Calculated properties

According to DFT (r2SCAN), cubic La<sub>2</sub>NiGa<sub>6</sub> intermetallic (Fm-3m) has a zz component of the La electric-field-gradient tensor in its principal axis system of 0.00 ×10²¹ V/m², a zz component of the Ni electric-field-gradient tensor in its principal axis system of 0.00 ×10²¹ V/m², a zz component of the Ga electric-field-gradient tensor in its principal axis system of 0.44 ×10²¹ V/m², an EFG asymmetry (Ga) of 0.00, a magnitude of C<sub>Q</sub>(Ga) of 1.82 MHz and a highest nuclear quadrupole resonance frequency of gallium of 0.912 MHz.
At the DFT (r2SCAN) level, orthorhombic lanthanum titanium niobium nitride La<sub>2</sub>TiNbN<sub>5</sub> (Cmc2<sub>1</sub>) shows a zz component of the Ti electric-field-gradient tensor in its principal axis system of 8.08 ×10²¹ V/m², an EFG asymmetry (Ti) of 0.23, a magnitude of C<sub>Q</sub>(Ti) of 48.3 MHz, a highest nuclear quadrupole resonance frequency of titanium of 10.3 MHz, a zz component of the Nb electric-field-gradient tensor in its principal axis system of -8.17 ×10²¹ V/m² and an EFG asymmetry (Nb) of 0.87.
At the DFT (r2SCAN) level, orthorhombic TiNbAuGa intermetallic (Pmmm) shows a zz component of the Ti electric-field-gradient tensor in its principal axis system of 3.99 ×10²¹ V/m², an EFG asymmetry (Ti) of 0.54, a magnitude of C<sub>Q</sub>(Ti) of 23.8 MHz, a highest nuclear quadrupole resonance frequency of titanium of 4.95 MHz, a zz component of the Nb electric-field-gradient tensor in its principal axis system of 4.74 ×10²¹ V/m² and an EFG asymmetry (Nb) of 0.51.
At the DFT (r2SCAN) level, tetragonal barium ruthenium oxide Ba<sub>3</sub>RuO<sub>7</sub> (P4/mbm) shows a zz component of the Ru electric-field-gradient tensor in its principal axis system of -2.37 ×10²¹ V/m², an EFG asymmetry (Ru) of 0.82, a magnitude of C<sub>Q</sub>(Ru) of 26.4 MHz and a highest nuclear quadrupole resonance frequency of ruthenium of 7.18 MHz.
At the r²SCAN+rVV10 level, triclinic C<sub>15</sub>H<sub>10</sub>BrClO<sub>2</sub>S (P-1) shows a zz component of the S electric-field-gradient tensor in its principal axis system of -19.7 ×10²¹ V/m², an EFG asymmetry (S) of 0.16, a magnitude of C<sub>Q</sub>(S) of 33.1 MHz, a highest nuclear quadrupole resonance frequency of sulfur of 16.6 MHz, a zz component of the Br electric-field-gradient tensor in its principal axis system of 74.2 ×10²¹ V/m² and an EFG asymmetry (Br) of 0.08.
At the DFT (r2SCAN) level, monoclinic AuI<sub>4</sub>KO<sub>12</sub> (C2) shows a zz component of the K electric-field-gradient tensor in its principal axis system of -1.45 ×10²¹ V/m², an EFG asymmetry (K) of 0.65, a magnitude of C<sub>Q</sub>(K) of 2.11 MHz and a highest nuclear quadrupole resonance frequency of potassium of 1.13 MHz.
At the DFT (r2SCAN) level, orthorhombic europium osmium rhodium boride EuOsRhB<sub>2</sub> (F222) shows a zz component of the Rh electric-field-gradient tensor in its principal axis system of 11.4 ×10²¹ V/m² and an EFG asymmetry (Rh) of 0.57.
At the r²SCAN+U+rVV10 level, cubic cesium potassium iron chloride Cs<sub>2</sub>KFeCl<sub>6</sub> (Fm-3m) shows a zz component of the Cl electric-field-gradient tensor in its principal axis system of 9.80 ×10²¹ V/m², an EFG asymmetry (Cl) of 0.00, a magnitude of C<sub>Q</sub>(Cl) of 19.4 MHz and a highest nuclear quadrupole resonance frequency of chlorine of 9.68 MHz.
According to DFT (r2SCAN), tetragonal Cu<sub>2</sub>Ga<sub>2</sub>NiPdZr<sub>2</sub> (P-4m2) has a zz component of the Zr electric-field-gradient tensor in its principal axis system of -0.89 ×10²¹ V/m², an EFG asymmetry (Zr) of 0.52, a magnitude of C<sub>Q</sub>(Zr) of 3.77 MHz, a highest nuclear quadrupole resonance frequency of zirconium of 1.08 MHz, a zz component of the Ni electric-field-gradient tensor in its principal axis system of 0.19 ×10²¹ V/m² and an EFG asymmetry (Ni) of 0.00.
At the r²SCAN+rVV10 level, trigonal H<sub>6</sub>Li<sub>2</sub>O<sub>6</sub>Pt (P-3) shows a zz component of the Li electric-field-gradient tensor in its principal axis system of 0.029 ×10²¹ V/m², an EFG asymmetry (Li) of 0.00, a magnitude of C<sub>Q</sub>(Li) of 0.028 MHz, a highest nuclear quadrupole resonance frequency of lithium of 0.014 MHz, a zz component of the O electric-field-gradient tensor in its principal axis system of -12.7 ×10²¹ V/m² and an EFG asymmetry (O) of 0.77.
According to DFT (r2SCAN), triclinic gold indium antimonide Au<sub>4</sub>InSb<sub>2</sub> (P-1) has a zz component of the In electric-field-gradient tensor in its principal axis system of 12.4 ×10²¹ V/m², an EFG asymmetry (In) of 0.91, a magnitude of C<sub>Q</sub>(In) of 231 MHz and a highest nuclear quadrupole resonance frequency of indium of 35.7 MHz.
At the r²SCAN+rVV10 level, SrAu2Te2 (P-3m1) shows a zz component of the Sr electric-field-gradient tensor in its principal axis system of 0.39 ×10²¹ V/m², an EFG asymmetry (Sr) of 0.00, a magnitude of C<sub>Q</sub>(Sr) of 2.85 MHz, a highest nuclear quadrupole resonance frequency of strontium of 0.475 MHz, a zz component of the Te electric-field-gradient tensor in its principal axis system of -39.2 ×10²¹ V/m² and an EFG asymmetry (Te) of 0.00.